r2SCAN meta-GGA gives an O atom (bonded to 1 Ga and 2 Zn at 1.81 to 1.94 Å) in a-InGaZnO₄ (low density, 5.53 g/cc) (defect-free, quenched sample 8) (remark: such values missed their lab check; a learned potential made the glass) a ¹⁷O quadrupole coupling constant (C_Q) of 4.36 MHz and an electric field gradient asymmetry parameter of 0.78.